Simulation summary

When surface-bound CH3CH2NCH2 on aluminum-terminated Ni2Al3(10-11) is calculated with detailed balance with unit sticking on optB88-vdW//rev-vdW-DF2 (remark: the same calculation in rev-vdW-DF2 missed its lab check on binding energies), the log10 of the desorption rate constant in s⁻¹ (200 °C) is -9.5, the log10 of the desorption rate constant in s⁻¹ (300 °C) is -4.7 and the log10 of the desorption rate constant in s⁻¹ (400 °C) is -1.4. When Al(CH3)2Cp adsorbed on Al-terminated D023-ZrAl3(110) is calculated with detailed balance with unit sticking on optB88-vdW//rev-vdW-DF2 (remark: the same calculation in rev-vdW-DF2 missed its lab check on binding energies; some starts fell apart, so it may be short-lived), the log10 of the desorption rate constant in s⁻¹ (200 °C) is 4.9, the log10 of the desorption rate constant in s⁻¹ (300 °C) is 7.3 and the log10 of the desorption rate constant in s⁻¹ (400 °C) is 9.0.